Sr3SnO (space group Pm-3m), on the lattice of Ca3SnO by DFT (LDA) -> density of states N(E) averaged over approximately E_F ± 0.2 eV 0.045 states/eV per atom
PbSn (space group Pm-3m) by WC -> density of states N(E) averaged over approximately E_F ± 0.2 eV 0.597 states/eV per atom